First-principles data

With BLYP, we obtain for the (001) face of IrAsTe in #198 (6.2 Å thick film) an electron affinity of 4.0 eV.

Calculations on the (010) face of PdNiTe in #62 (3.7 Å thick film) with TM yield an electron affinity of 4.5 eV.

With N12-SX, we obtain for the (010) face of CuBSe2 in #33 (7.3 Å thick film) an electron affinity of 3.1 eV.

With PBEsol, we obtain for the (11-20) surface of HgZn2S3 in P3m1 (5.8 Å film) an electron affinity of 4.1 eV.

With rVV10, we obtain for a 2D form of As2O3 in #5 (3 ML) an electron affinity of 2.7 eV.

With LDA, we obtain for a neutral Se-on-S antisite (site 4 of 5) in a sheet of Sn4GeS5Se5 (30-atom cell) (remark: doubtful) an electron affinity of 5.9 eV.

Calculations on the (101) face of Ag2HgI4 in #121 (22.6 Å thick film) with GAM yield an electron affinity of 4.3 eV.

Calculations on the (100) face of MgCd4S5 in #119 (4.1 Å thick film) with N12-SX yield an electron affinity of 3.2 eV.

Calculations on a 2D form of CaFAt with PBEsol yield an electron affinity of 2.5 eV.

With MS1, we obtain for the (001) face of InBr2 in #52 (15.5 Å thick film) an electron affinity of 3.7 eV.

With rMS-RPBEl, we obtain for the (100) face of MgBiS2Br in #12 (6.3 Å thick film) an electron affinity of 3.8 eV.

Calculations on the (001) face of lisiguangite (CuPtBiS3) (6.2 Å thick film) with HSE06 yield an electron affinity of 4.1 eV.

Calculations on the (11-20) surface of Cd2Zn2S3Se in R3m (4.0 Å film) with HSE06 yield an electron affinity of 3.3 eV.

Calculations on the (11-20) face of Ga3AlPSb3 in #156 (10.5 Å thick film) with HISS+SOC (remark: doubtful: this k-mesh is coarse for a metal) yield an electron affinity of 3.8 eV.

Calculations on the (100) face of Ca3Ag2F8 in #10 (13.3 Å thick film) with HSE06 yield an electron affinity of 3.0 eV.

With PBEsol, we obtain for the (11-20) face of BaZn2Sb2 in #164 (6.8 Å thick film) an electron affinity of 3.0 eV.

Calculations on the (11-20) face of Cd3Hg2S2Te3 in #160 (8.8 Å thick film) with mBEEF yield an electron affinity of 4.4 eV.

Calculations on the (100) surface of Mg2Zn3Te5 in I-4m2 (6.6 Å film) with HSE12 yield an electron affinity of 3.3 eV.

With LDA, we obtain for the (010) face of MgCd3SSe3 in #8 (10.6 Å thick film) an electron affinity of 4.5 eV.

With HSE06+D3(BJ), we obtain for a 2D form of W4MoS7Se3 in #8 (1-layer-thick film) (remark: doubtful) an electron affinity of 3.8 eV.

With r2SCAN, we obtain for the (100) face of Cs2AuH5 in #107 (12.4 Å thick film) an electron affinity of 1.5 eV.

With HISS, we obtain for the (11-20) face of Lu2Te3 in #148 (14.6 Å thick film) an electron affinity of 4.3 eV.

Calculations on the (010) face of SrSiO3 in #33 (5.6 Å thick film) with r2SCAN yield an electron affinity of 1.1 eV.

Calculations on the (110) face of RbCl2F in #123 (16.8 Å thick film) with EV93 yield an electron affinity of 3.1 eV.